DFT results

formula  case  functional  remark  result
gas-phase reaction In(dmp) → In + dmp  dmp: 3-dimethylaminopropyl  a collision-limit estimate on CCSD(T)//PBE0-D3(BJ)  not checked against measurements; spin-orbit coupling is treated only roughly  log10 of an upper bound on the high-pressure rate constant in s⁻¹ (200 °C) -9.6; log10 of an upper bound on the high-pressure rate constant in s⁻¹ (300 °C) -4.9; log10 of an upper bound on the high-pressure rate constant in s⁻¹ (400 °C) -1.6
amorphous In-Ga-Zn oxide (In:Ga:Zn = 4:2:3)  O atom (bonded to 1 In, 1 Ga and 1 Zn; 2.83 Å from the defect) at interstitial H (charge -1; as H on metal; nearest metals In at 1.8 Å, Ga at 2.3 Å, Ga at 2.7 Å, Zn at 2.8 Å and Zn at 3.0 Å)  HSE06 on r2SCAN geometries  such values missed their lab check; a learned potential made the glass; usually not the lowest form at this charge  quadrupole coupling C_Q of ¹⁷O 5.28 MHz
a shorted capacitor of tetragonal (P4mm) PbTiO3 (001) between V(001) electrodes  17 cation planes thick, ending in TiO2, bcc V strained to fit the film, abrupt single-domain model  spin-polarized r2SCAN+rVV10 on geometries relaxed without spin  the same calculation in HSE06 missed its lab check; the electrode is strained by up to 7.9%; sensitive to the k-mesh; carriers spilled into the film in r2SCAN+rVV10, so barriers and fields reflect a pinned band edge, not the interface  electron barrier (interface that the polarization points away from) -0.03 eV; electron barrier (interface that the polarization points toward) -0.26 eV; hole barrier (interface that the polarization points away from) 2.01 eV; hole barrier (interface that the polarization points toward) 2.25 eV
two-atom system of uncharged Fe and Bi in free space  pair energy minus the sum of the isolated-atom energies, lowest state found  scalar-relativistic CCSD(T)  not checked against measurements  interaction energy (0.8 Å apart) 489.9 eV; interaction energy (0.9 Å apart) 307.4 eV
Rh-Rh contact between fcc (111) faces with interfacial N at 3.6 at/nm²  written bottom/top, close-packed rows ∥, the two leads aligned with each other  r2SCAN + Landauer transport  this method missed its lab check on sharp joins of pure metals; an idealized interface; it has moments that may be an artifact  specific resistance 0.192 fΩ m²; mean electron reflection probability 29.4 %; Landauer conductance per area 1.534 ×10¹⁵ S/m²
heavily doped InAs (F-43m) with 3.7% substitution of As by Ge ([Ge] = 6.6×10²⁰ cm⁻³)  ordered neutral dopants, r2SCAN+rVV10 lattice parameters of the pristine host, spin-orbit coupling neglected  r2SCAN  not checked against measurements  shift of the valence band edge on doping (aligned at the host's cores) 0.144 eV; spectral weight kept by the valence band edge 88 %; share of the valence band edge on Ge 9.3 %; shift of the conduction band edge on doping (aligned at the host's cores) 0.083 eV; spectral weight kept by the conduction band edge 98 %; share of the conduction band edge on Ge 1.4 %
Ir(111) (clean surface)  Cl atom (in Cl3Si; bonded to Si; one of 2 alike) of reacted SiCl4 (split into Cl3Si (on Ir) and Cl (on Ir)), adsorption density 0.98 nm⁻²  r2SCAN on r2SCAN+rVV10 geometries  other products may be lower  Bader charge of Cl (ground state) -0.74 e; Bader charge of Cl (with the core hole, counting its charge) -0.04 e; adsorbate's gain of Bader electrons with the core hole (which overstates the charge transfer) 0.72
aluminum (Al)  structure optimized with r2SCAN  r2SCAN  -  ballistic conductance per area (across the (001) plane) 1.47 ×10¹⁵ S/m²; ballistic conductance per area (across the (110) plane) 1.37 ×10¹⁵ S/m²; ballistic conductance per area (across the (111) plane) 1.40 ×10¹⁵ S/m²